Compound, Space group, Case, Theory, Remark, Result
magnesium zinc oxide Mg3ZnO4, #221, "aluminum dopant on a zinc site, under the most favorable growth conditions for the defect", r2SCAN with HSE06 band edges, -, formation energy in the +1 charge state with the Fermi level at the valence band maximum -2.34 eV; formation energy in the 0 charge state with the Fermi level at the valence band maximum 1.83 eV
zirconium zinc nitride Zr3Zn3N, #227, "(100) face, outermost layer Zr, subsurface 2 Zn and, on the other side, outermost layer 4 Zr, subsurface Zr", DFT-r2SCAN, -, surface energy averaged over both terminations 1.99 J m⁻²; isotropic part of the mean tensile surface stress 1.5 N/m
hafnium zirconium oxide HfZrO4, #7, "yttrium dopant on a zirconium site paired with a tantalum dopant on a hafnium site, ordered alloy phase", PBE0, some electrons of Ta_Hf–Y_Zr(-5) may be the host's own; Ta_Hf–Y_Zr(-5) may not be converged; some electrons of Ta_Hf(-4) may be the host's own, association energy (positive if bound) for Ta_Hf′′′′ + Y_Zr′ → (Ta_Hf–Y_Zr)′′′′′ -0.37 eV
zirconium fluoride ZrF4, #14, "(001) face, outermost layer F, subsurface F and Zr, from the bulk band edges", DFT-r2SCAN, -, ionisation energy 11.58 eV
PbCrO(BO3), Pnma, "(001) surface, ending in Pb over B, 2 O and O, from the bulk band edges", DFT-HSE06, -, ionisation energy 4.54 eV
MgCd7O8, P3m1, "Al on Mg's site, in the growth that favours it most", r2SCAN with HSE06 band edges, "Its formation energy is below zero at every Fermi level, so either the crystal takes up this defect in bulk, or a competing phase that would limit it isn't listed", formation energy in the +1 charge state with the Fermi level at the valence band maximum -2.36 eV; formation energy in the 0 charge state with the Fermi level at the valence band maximum -0.92 eV
zinc cobalt oxide Zn4CoO5, #156, "(10-10) face, outermost layer Zn5O5, subsurface Zn3Co2O5, from the bulk band edges", r2SCAN+U, -, ionisation energy 5.82 eV
HfP2S6, #43, phosphorus vacancy, r2SCAN+rVV10 with HSE06 band edges, -, zero-phonon line (ZPL) for hole capture at q = -1 1.71 eV; reorganization energy for hole capture by the q = -1 defect 0.48 eV; mean phonon energy Eph for capture of a hole by the -1 charge state 41 meV; classical nonradiative hole-trapping barrier (defect charge -1 before capture) 0.80 eV; luminescence band maximum for radiative capture of a hole by the defect with charge -1 1.24 eV; full width at half maximum of the emission band at 300 K for hole capture at charge -1 0.41 eV
Cu2CdSi0.125Ge0.875S4, #31, configurationally random alloy, DFT-HSE06, -, calculated band gap Eg 1.75 eV
Y3BiO7, P-1, "Sn on Bi's site, site 1b at 0 0 0.5, in equilibrium with the phases into which the crystal would decompose", r2SCAN with HSE06 band edges, further charges may be stable, formation energy for EF in the middle of the band gap 0.59 eV
magnesium palladium arsenide MgPd5As, #123, "(100) face, outermost layer a half layer of MgPd2, subsurface Pd3As", DFT-r2SCAN, -, direction-averaged surface stress (tensile positive) 1.0 N/m
Ag6W3O8(TeO3)4, C2/c, self-trapped hole, DFT-r2SCAN, -, trapping energy E_trap 0.73 eV; height of the level above the top of the valence band 1.47 eV; structural distortion energy ΔE_dist 0.74 eV; activation energy for hopping 0.21 eV